Crystal	Case	Method	Remark	Result
Si(111), with one H on each top Si atom	etch step (*Si)3Si• + CH2F2(g) → (*Si)3SiF + CH2F(g) (the dangling bond taking F from CH2F2), 1.15 nm² cell	transition-state theory on HSE06-D3(BJ)//r²SCAN+rVV10 with a ωB97M-V cluster correction	r2SCAN+rVV10 missed its lab check on barriers; semilocal DFT tends to lower or remove radicals' barriers	decadic logarithm of the barrier-crossing frequency per vacant site in s⁻¹ from the gas at 1 Torr and 25 °C -15.8; decadic logarithm of the barrier-crossing frequency per vacant site in s⁻¹ from the gas at 1 Torr and 250 °C -7.6; decadic logarithm of the barrier-crossing frequency per vacant site in s⁻¹ from the gas at 1 Torr and 600 °C -2.9; base-10 logarithm of the first-order rate constant in s⁻¹ for reaction of the adsorbed reactant at 25 °C -8.1; base-10 logarithm of the first-order rate constant in s⁻¹ for reaction of the adsorbed reactant at 250 °C 0.8
SiO2 (amorphous, OH surface density 4.1/nm²)	etch step (*O)Si(OH)3 + H3PO4(g) → *OH + Si(OH)3(OPO(OH)2)(g) (H3PO4 breaking the last Si-O back bond; once the site has reacted with 2 H2O), at the Si that starts bonded to O at 1.61, O at 1.61, O at 1.63 and O at 1.65 Å, whose 1.63 Å bond breaks, 1.45 nm² cell	transition-state theory on HSE06-D3(BJ)//r²SCAN+rVV10 with a CCSD(T) cluster correction	r2SCAN+rVV10 missed its lab check on barriers; a higher saddle may lie on the way; one patch of a glass that a learned potential made; one site of one small amorphous model; the products lie above the transition state; the surface is metastable, as it has a lower form	decadic logarithm of the barrier-crossing frequency per vacant site in s⁻¹ from the gas at 1 Torr and 600 °C -5.3; base-10 logarithm of the first-order rate constant in s⁻¹ for reaction of the adsorbed reactant at 25 °C -22.2; base-10 logarithm of the first-order rate constant in s⁻¹ for reaction of the adsorbed reactant at 250 °C -8.1; base-10 logarithm of the first-order rate constant in s⁻¹ for reaction of the adsorbed reactant at 600 °C -0.6